Relaxed structures from a DFT study of the aqueous equilibrium [Pb(CH2N5)(H2O)4]⁺ + CH2N5⁻ ⇌ [Pb(CH2N5)2(H2O)3] + H2O; ligand, in any protonation state: 5-aminotetrazolate

They can include metastable forms and fragments. Learned potentials proposed many of the starting structures.

A dissolved species (2 C, 10 H, 10 N, 3 O and 1 Pb atoms, singlet), relaxed in B3LYP-D4 in a continuum of water:
26
pbc="F F F"
Pb 1.619 0.481 0.439
N -1.135 2.876 -1.019
C -1.341 2.518 0.312
N -0.448 1.828 1.036
N -1.02 1.659 2.239
N -2.203 2.198 2.231
N -2.442 2.756 1.03
H -1.96 3.319 -1.426
H -0.331 3.498 -1.134
N -0.01 -2.296 -1.644
C -0.149 -2.455 -0.283
N 0.233 -1.538 0.622
N 0.023 -2.111 1.825
N -0.461 -3.3 1.649
N -0.59 -3.558 0.333
H -0.169 -1.337 -1.964
H -0.511 -2.991 -2.194
O 0.298 0.63 -1.808
O 1.107 0.094 3.062
O 2.762 -1.465 -1.332
H -0.309 1.413 -1.726
H 0.914 0.851 -2.525
H 0.302 0.666 3.098
H 0.733 -0.814 2.952
H 3.138 -1.018 -2.106
H 1.951 -1.904 -1.667

A dissolved species (2 C, 8 H, 10 N, 2 O and 1 Pb atoms, singlet), relaxed in B3LYP-D4 in a continuum of water:
23
pbc="F F F"
Pb 1.67 0.239 1.067
N 1.536 -1.793 -2.229
C 0.842 -0.592 -2.244
N 0.963 0.35 -1.296
N 0.1 1.323 -1.645
N -0.513 0.976 -2.735
N -0.07 -0.225 -3.149
H 2.543 -1.674 -2.113
H 1.34 -2.368 -3.047
N -1.913 1.737 1.876
C -1.781 0.38 1.874
N -0.685 -0.293 1.476
N -1.012 -1.602 1.569
N -2.228 -1.706 1.998
N -2.754 -0.485 2.203
H -2.62 2.121 2.495
H -1.059 2.283 1.778
O 0.66 2.646 0.672
O 1.42 -2.321 0.589
H 1.375 3.298 0.598
H 0.327 2.499 -0.25
H 0.485 -2.403 0.907
H 1.373 -2.389 -0.393

A dissolved species (2 C, 6 H, 10 N, 1 O and 1 Pb atoms, singlet), relaxed in B3LYP-D4 in a continuum of water:
20
pbc="F F F"
Pb 0.479 -2.387 0.278
N -0.37 1.178 1.787
C 0.932 0.737 1.856
N 1.343 -0.491 1.492
N 2.687 -0.491 1.642
N 3.053 0.676 2.069
N 1.98 1.481 2.221
H -0.539 2.037 2.306
H -1.069 0.465 1.988
N -1.288 0.701 -1.125
C -0.374 0.112 -1.988
N 0.475 -0.865 -1.621
N 1.14 -1.214 -2.741
N 0.705 -0.487 -3.723
N -0.249 0.365 -3.291
H -0.866 1.093 -0.272
H -1.864 1.401 -1.591
O -1.807 -1.471 0.54
H -2.462 -2.133 0.264
H -1.904 -0.707 -0.091

A dissolved species (2 C, 6 H, 10 N, 1 O and 1 Pb atoms, singlet), relaxed in B3LYP-D4 in a continuum of water:
20
pbc="F F F"
Pb -0.388 0.106 -2.523
N -1.889 1.156 0.832
C -1.807 -0.167 0.679
N -1.401 -0.813 -0.427
N -1.496 -2.136 -0.18
N -1.939 -2.346 0.999
N -2.143 -1.131 1.563
H -1.359 1.709 0.13
H -2.041 1.532 1.763
N 1.647 0.795 0.608
C 2.164 -0.182 -0.198
N 3.248 -0.923 0.065
N 3.34 -1.789 -0.969
N 2.377 -1.595 -1.813
N 1.608 -0.58 -1.359
H 2.306 1.21 1.26
H 1.035 1.462 0.129
O -0.281 1.984 -1.259
H -2.492 -1.041 2.517
H -0.49 2.749 -1.817

A dissolved species with 12 outer waters (2 C, 32 H, 10 N, 14 O and 1 Pb atoms, singlet), relaxed in B3LYP-D4 in a continuum of water:
59
pbc="F F F"
Pb 3.744 -0.036 0.433
N 2.017 -1.686 -2.671
C 1.619 -0.399 -2.353
N 2.321 0.437 -1.566
N 1.585 1.555 -1.479
N 0.492 1.402 -2.156
N 0.476 0.186 -2.726
H 2.89 -1.716 -3.2
H 1.276 -2.222 -3.139
N 0.254 1.399 1.908
C 0.415 0.04 1.838
N 1.502 -0.603 1.384
N 1.191 -1.913 1.422
N -0.009 -2.053 1.874
N -0.543 -0.849 2.144
H -0.345 1.71 2.68
H 1.125 1.925 1.886
O 3.263 2.497 0.47
O 3.258 -2.527 -0.28
H 2.942 2.938 1.298
H 2.52 2.539 -0.175
H 2.524 -2.686 0.359
H 2.789 -2.406 -1.145
O -0.22 4.587 2.873
H -0.61 4.702 1.974
H -0.742 3.87 3.289
O -1.509 -4.25 1.031
H -0.954 -3.537 1.439
H -0.912 -5.006 0.929
O -2.564 -0.408 -0.013
H -2.265 0.503 -0.228
H -2.066 -0.616 0.8
O -1.342 4.875 0.349
H -0.72 5.299 -0.262
H -1.408 3.938 0.038
O -1.992 -2.824 -1.336
H -1.814 -3.381 -0.544
H -2.152 -1.924 -0.974
O -0.472 -3.121 -3.596
H -0.77 -2.35 -4.131
H -0.982 -3.032 -2.752
O -1.52 2.423 4.192
H -1.063 2.308 5.038
H -2.015 1.576 4.051
O -1.451 2.195 -0.282
H -0.85 1.948 0.462
H -0.893 2.051 -1.081
O 2.374 3.755 2.715
H 1.429 4.059 2.774
H 2.542 3.283 3.545
O -2.734 0.025 3.655
H -2.841 -0.526 4.445
H -1.998 -0.396 3.141
O -1.235 -0.683 -4.714
H -0.634 -0.297 -4.018
H -0.843 -0.423 -5.561
O -1.053 -5.517 -4.8
H -0.207 -5.982 -4.885
H -0.825 -4.655 -4.371

A dissolved species with 12 outer waters (2 C, 34 H, 10 N, 15 O and 1 Pb atoms, singlet), relaxed in B3LYP-D4 in a continuum of water:
62
pbc="F F F"
Pb 1.787 0.67 -0.917
N -0.459 3.49 -2.021
C -1.025 2.793 -0.967
N -0.441 1.739 -0.374
N -1.305 1.336 0.57
N -2.358 2.103 0.531
N -2.225 3.03 -0.425
H -1.026 4.284 -2.315
H 0.502 3.779 -1.809
N -0.024 -1.74 -3.366
C -0.203 -2.062 -2.043
N 0.31 -1.352 -1.026
N -0.009 -2.024 0.087
N -0.675 -3.087 -0.235
N -0.826 -3.149 -1.57
H 0 -0.732 -3.546
H -0.622 -2.252 -4.01
O 0.647 1.158 -3.211
O 1.614 -0.388 1.576
O 2.891 -1.158 -2.989
H 0.198 2.027 -3.102
H 1.442 1.313 -3.777
H 1.186 0.241 2.204
H 0.941 -1.079 1.365
H 3.265 -1.768 -2.305
H 2.062 -1.572 -3.297
O 3.08 1.132 -4.479
H 3.7 1.782 -4.117
H 3.215 0.318 -3.94
O -2.229 -5.137 -2.918
H -1.709 -4.441 -2.434
H -1.563 -5.766 -3.232
O 0.206 1.538 2.92
H -0.415 1.399 3.674
H -0.386 1.416 2.142
O 1.349 3.873 2.011
H 0.687 4.578 2.071
H 0.916 3.081 2.414
O 3.804 -2.775 -1.01
H 4.647 -3.216 -1.194
H 3.965 -2.243 -0.189
O -3.896 2.259 2.904
H -4.426 1.432 2.869
H -3.401 2.242 2.048
O -2.29 -0.949 2.433
H -1.831 -0.478 1.713
H -2.128 -1.915 2.305
O -4.966 -0.33 2.608
H -5.297 -0.754 3.415
H -4.026 -0.625 2.532
O -1.985 0.926 4.509
H -2.046 0.12 3.951
H -2.63 1.525 4.066
O 2.14 3.456 -0.575
H 1.869 3.625 0.363
H 3.072 3.713 -0.626
O -2.027 -3.681 2.096
H -1.541 -3.659 1.231
H -1.413 -4.097 2.72
O 4.174 -1.245 1.232
H 4.468 -1.773 1.989
H 3.268 -0.932 1.47

A dissolved species with 12 outer waters (2 C, 38 H, 10 N, 17 O and 1 Pb atoms, singlet), relaxed in B3LYP-D4 in a continuum of water:
68
pbc="F F F"
Pb -0.99 -0.157 -0.727
N 2.881 -0.67 -0.672
C 2.178 -1.507 0.161
N 0.898 -1.316 0.531
N 0.572 -2.401 1.256
N 1.591 -3.194 1.321
N 2.628 -2.67 0.646
H 3.884 -0.842 -0.691
H 2.653 0.318 -0.574
N 1.027 1.615 1.995
C 1.126 2.227 0.774
N 0.701 1.683 -0.382
N 0.876 2.635 -1.317
N 1.382 3.686 -0.759
N 1.559 3.476 0.556
H 1.56 2.055 2.755
H 1.119 0.6 1.965
O -0.425 -3.553 -2.309
O -1.816 1.337 1.324
O 0.681 -1.001 -2.55
O -1.446 1.913 -2.668
O -2.202 -2.215 1.208
H -1.367 -3.266 -2.328
H 0.081 -2.717 -2.376
H -2.419 0.79 1.893
H -1.024 1.527 1.867
H 1.606 -0.801 -2.303
H 0.46 -0.52 -3.388
H -2.069 2.364 -2.041
H -0.578 2.329 -2.464
H -1.261 -2.447 1.394
H -2.612 -3.031 0.84
O -0.836 -5.649 -0.537
H -0.512 -4.898 -1.085
H -0.225 -5.716 0.234
O 2.624 5.169 2.442
H 1.97 5.855 2.641
H 2.215 4.621 1.713
O 0.482 6.122 -1.721
H 0.951 5.302 -1.416
H 0.997 6.859 -1.362
O -3.12 -2.819 -2.18
H -3.315 -3.44 -1.44
H -3.648 -3.139 -2.926
O 2.555 3.013 4.159
H 2.583 3.856 3.644
H 2.003 3.208 4.931
O -2.862 3.077 -0.65
H -2.489 3.983 -0.532
H -2.515 2.552 0.102
O -1.841 5.629 -0.313
H -2.492 6.313 -0.529
H -1.034 5.864 -0.835
O 0.905 -5.861 1.635
H 1.224 -4.921 1.644
H 0.427 -5.973 2.47
O -3.442 -0.349 2.669
H -3.257 -0.457 3.614
H -3.02 -1.13 2.224
O -3.194 -4.486 0.007
H -2.364 -5.021 -0.132
H -3.866 -5.093 0.351
O -0.415 0.284 -4.661
H -0.916 0.907 -4.09
H 0.112 0.847 -5.248
O 5.156 -3.829 0.461
H 4.258 -3.412 0.545
H 5.647 -3.513 1.234
